DFT results

## CuScSnS4 in Imma
r2SCAN meta-GGA results
formation enthalpy: -1.08 eV per atom

## Cs₃MnBr₅ in I4/mcm, No. 140
r2SCAN+U+rVV10 results
incompressibility: 14 GPa

## SbAsO₄ in P2₁/m, No. 11
r2SCAN+rVV10 results
incompressibility: 38 GPa

## Pt14AgSb in Cmmm
r2SCAN meta-GGA results
interband ε_2 averaged over 800–2500 nm: 54

## monoclinic CoV₂O₆
r2SCAN+U results
absolute value of eQV_zz/h at the vanadium nucleus: 7.01 MHz
highest nuclear quadrupole resonance frequency of vanadium: 1.47 MHz

## LiThBr₄ in P2/m, No. 10
r2SCAN+rVV10 results
distance between the nearest lithium and bromine atoms: 2.70 Å
distance between the nearest thorium and bromine atoms: 2.86 Å

## Bi₄MnSe₇ in C2/m, No. 12
r2SCAN+rVV10 results
mean Bi Bader volume: 24.1 Å3
mean Mn Bader volume: 13.0 Å3
mean Se Bader volume: 31.4 Å3

## TlAmS₂ in R3̄m, No. 166
r2SCAN+rVV10 results
bare conduction-electron plasma energy E_p: 1.58 eV
smallest eigenvalue of the unscreened plasma frequency tensor: 0.08 eV
lowest plasmon frequency: 8.49 eV
interband absorption edge: 0.42 eV
total solar absorptance of an opaque surface: 74 %
fraction of daylight transmitted by a 10-nm-thick film: 58 %

## ScRhGa₂ in Cmcm, No. 63
r2SCAN meta-GGA results
zz component of the Ga electric-field-gradient tensor in its principal axis system: 4.84 ×10²¹ V/m²
asymmetry parameter η of the Ga EFG tensor: 0.03
absolute value of eQV_zz/h at the gallium nucleus: 20.0 MHz
highest nuclear quadrupole resonance frequency of gallium: 10.0 MHz

## La₅AuSi₂ in I4/mcm, No. 140
r2SCAN meta-GGA results
number of 5d electrons per lanthanum atom in filled states: 2.2
mean energy of the filled lanthanum 5d states measured from the Fermi level: -1.49 eV
number of 4f electrons per lanthanum atom in filled states: 0.1
mean energy of the filled lanthanum 4f states measured from the Fermi level: -1.25 eV
number of 5d electrons per gold atom in filled states: 9.5
mean energy of the filled gold 5d states measured from the Fermi level: -4.66 eV

## CeMgInBr₆ in P3̄1c, No. 163
r2SCAN+U results
magnetization M: 0.11 Bohr magnetons per atom

## Cs₂Rb₃KH₆ in C2/m, No. 12
r2SCAN+rVV10 results
number of 1s electrons per hydrogen atom in filled states: 1.6
centroid of the occupied H 1s PDOS (E_VBM = 0): -0.59 eV

## Sc₃Ni₆Zn₂ in Im3̄m, No. 229
r2SCAN meta-GGA results
elastic modulus c11: 182 GPa
elastic modulus c12: 95.2 GPa
elastic modulus c44: 81.1 GPa

## Pb₂Ni(PO₄)₂ in P2₁/c, No. 14
r2SCAN+U results
elastic modulus c44: 37.0 GPa
elastic modulus c55: 28.1 GPa
elastic modulus c66: 34.1 GPa
elastic modulus c15: 9.1 GPa
elastic modulus c25: 9.4 GPa
elastic modulus c35: -0.1 GPa

## Na₃ThTi₂Te₆ in C2/m, No. 12
r2SCAN+rVV10 results
saturation magnetic polarisation J_s: 0.10 T

## MgCrON in P4/mmm
r2SCAN meta-GGA results
zz component of the N electric-field-gradient tensor in its principal axis system: 3.15 ×10²¹ V/m²
asymmetry parameter η of the N EFG tensor: 0.00
absolute value of eQV_zz/h at the nitrogen nucleus: 1.56 MHz
highest nuclear quadrupole resonance frequency of nitrogen: 1.17 MHz